Compound; Symmetry; System; Functional; Result
SrTiVO5; No. 15; (001)-oriented surface, O-terminated, with Ti beneath and, on the other side, O-terminated, with SrVO beneath; r2SCAN; "mean E_surf 1.22 J m⁻²; half the trace of the mean surface stress tensor (tensile positive) -2.0 N/m"
EuAg5; No. 191; (0001)-oriented surface, terminated by 3 Ag, with EuAg2 beneath and, on the other side, EuAg2-terminated, with 3 Ag beneath; r2SCAN; "mean E_surf 0.87 J m⁻²; half the trace of the mean surface stress tensor (tensile positive) 0.6 N/m"
TiCuSn; No. 186; (10-12)-oriented surface, Cu-terminated, with Sn and 2 Ti beneath and, on the other side, Sn-terminated, with Cu and 2 Ti beneath; r2SCAN; "mean E_surf 1.31 J m⁻²; half the trace of the mean surface stress tensor (tensile positive) 1.6 N/m"
In7AlP8; F-43m; (110) surface, ending in P over In4P2 and, on the other side, ending in In3AlP4 over P; r²SCAN+rVV10; "mean E_surf 0.87 J m⁻²; half the trace of the mean surface stress tensor (tensile positive) 0.5 N/m"
SmAuSn; P63mc; (10-12) surface, ending in half a plane of Au over Sn; r2SCAN; "mean E_surf 1.08 J m⁻²; half the trace of the mean surface stress tensor (tensile positive) 0.8 N/m"
ScNi4Sn; No. 216; (110)-oriented surface, terminated by 2 Ni, with ScNi2Sn beneath and, on the other side, ScNi2Sn-terminated, with 2 Ni beneath; r2SCAN; "mean E_surf 1.82 J m⁻²; half the trace of the mean surface stress tensor (tensile positive) 1.1 N/m"
CrPd5As; P4/mmm; (001) surface, ending in As over 2 Pd and, on the other side, ending in 2 Pd over CrPd; r2SCAN; "mean E_surf 1.35 J m⁻²; half the trace of the mean surface stress tensor (tensile positive) 1.6 N/m"
LaRuSi3; No. 107; (101)-oriented surface, terminated by a half-occupied layer of La, with Si beneath; r2SCAN; "mean E_surf 1.51 J m⁻²; half the trace of the mean surface stress tensor (tensile positive) 1.8 N/m"
YIrSi3; I4mm; (101) surface, ending in Y over Si and, on the other side, ending in Si over Si and Ir; r2SCAN; "mean E_surf 1.37 J m⁻²; half the trace of the mean surface stress tensor (tensile positive) 1.5 N/m"
FeIr3; Pm-3m; (110) surface, ending in FeIr over 2 Ir and, on the other side, ending in 2 Ir over FeIr; r2SCAN; "mean E_surf 2.75 J m⁻²; half the trace of the mean surface stress tensor (tensile positive) 2.6 N/m"
CaPd2Si2; No. 139; (101)-oriented surface, Ca-terminated, with Pd beneath and, on the other side, Pd-terminated, with Si beneath; r2SCAN; "mean E_surf 1.28 J m⁻²; half the trace of the mean surface stress tensor (tensile positive) 0.7 N/m"
ScZn12; No. 139; (100)-oriented surface, terminated by a half-occupied layer of Zn, with Zn and 4 Zn beneath and, on the other side, terminated by a half-occupied layer of Zn, with ScZn4 beneath; r2SCAN; "mean E_surf 1.17 J m⁻²; half the trace of the mean surface stress tensor (tensile positive) 2.3 N/m"
Mg3Ti2Al18; Fd-3m; (111) surface, ending in 3 Al over Mg3Ti and, on the other side, ending in Mg over 3 Al; r2SCAN; "mean E_surf 1.20 J m⁻²; half the trace of the mean surface stress tensor (tensile positive) 1.6 N/m"
Sr2NiPt3Al4; No. 115; (001)-oriented surface, Al-terminated, with NiPt beneath and, on the other side, Sr-terminated, with Pt beneath; r2SCAN; "mean E_surf 1.12 J m⁻²; half the trace of the mean surface stress tensor (tensile positive) 1.7 N/m"
Co2GeO4; No. 166; (01-12)-oriented surface, Ge-terminated, with Co2O4 beneath and, on the other side, Co2O4-terminated, with Ge beneath; r²SCAN+U; "mean E_surf 1.48 J m⁻²; energy of the lowest unoccupied surface state below the CBM 1.73 eV; half the trace of the mean surface stress tensor (tensile positive) 2.3 N/m"
TiFeIrIn; No. 216; (111)-oriented surface, Fe-terminated, with In beneath and, on the other side, Ti-terminated, with Ir beneath; r2SCAN; "mean E_surf 1.79 J m⁻²; half the trace of the mean surface stress tensor (tensile positive) -0.8 N/m"
ScNi5; No. 191; (10-11)-oriented surface, terminated by a half-occupied layer of Ni, with Ni and Ni beneath and, on the other side, terminated by a half-occupied layer of Ni, with ScNi2 beneath; r2SCAN; "mean E_surf 2.24 J m⁻²; half the trace of the mean surface stress tensor (tensile positive) 1.5 N/m"
Hf5S8; No. 12; (001)-oriented surface, terminated by 2 S, with 3 Hf beneath and, on the other side, terminated by 2 S, with 2 Hf beneath; r2SCAN; "mean E_surf 0.85 J m⁻²; half the trace of the mean surface stress tensor (tensile positive) 0.7 N/m"
Zr6CuBi2; No. 189; (11-20)-oriented surface, Zr-terminated, with 2 Zr beneath and, on the other side, terminated by 2 Zr, with CuBi2 beneath; r2SCAN; "mean E_surf 1.45 J m⁻²; half the trace of the mean surface stress tensor (tensile positive) 0.8 N/m"
D022 VAl3; -; (001)-oriented surface, VAl-terminated, with 2 Al beneath and, on the other side, terminated by 2 Al, with VAl beneath; r2SCAN; "mean E_surf 2.23 J m⁻²; half the trace of the mean surface stress tensor (tensile positive) 1.5 N/m"
BaCaAs2; No. 187; (10-10)-oriented surface, Ca-terminated, with 2 As beneath and, on the other side, Ba-terminated, with 2 As beneath; r²SCAN+rVV10; "mean E_surf 0.75 J m⁻²; half the trace of the mean surface stress tensor (tensile positive) 0.3 N/m"
BiFeOTe2; No. 1; (010)-oriented surface, O-terminated, with 2 Bi beneath and, on the other side, Te-terminated, with Te and 2 Fe beneath; r2SCAN; "mean E_surf 0.37 J m⁻²; half the trace of the mean surface stress tensor (tensile positive) 0.5 N/m"
LaPtGa2Ge; No. 107; (101)-oriented surface, terminated by a half-occupied layer of La, with Ga beneath; r2SCAN; "mean E_surf 1.25 J m⁻²; half the trace of the mean surface stress tensor (tensile positive) 1.3 N/m"
CaIr3Si7; No. 167; (11-23)-oriented surface, Si-terminated, with Ca beneath and, on the other side, Si-terminated, with 2 Si beneath; r2SCAN; "mean E_surf 1.51 J m⁻²; half the trace of the mean surface stress tensor (tensile positive) 1.9 N/m"